Simulation summary

HSE06 on r²SCAN geometries run on a-InGaZnO₄ at a low density of 4.75 g/cm³, In atom (bonded to 4 O; to 5 O without the defect; 2.43 Å from the defect) at an O vacancy (charge +2; the missing O was bonded to 1 In and 1 Ga; nearest metals In at 2.4 Å, Ga at 2.5 Å, In at 3.0 Å, Ga at 3.3 Å and Zn at 3.3 Å) (remark: such values missed their lab check, which had only other elements; a learned potential made the glass; includes a lasting rearrangement of the glass) finished: C_Q(¹¹⁵In) = 659 MHz